Computed values

Q: What does HSE06 hybrid DFT give for a Rh(Ga) center in hexagonal GaN (charge +1, spin 1/2, about C1 symmetry, nucleus: Ga with 4 N at 1.93 to 1.98 Å, 3.25 Å from the atom with the most spin) (remark: the isotropic part lacks core polarization)?
A: The ⁶⁹Ga isotropic hyperfine coupling is 31.4 MHz and the b(⁶⁹Ga) (axial hf term, A∥ = a + 2b) is 2.87 MHz.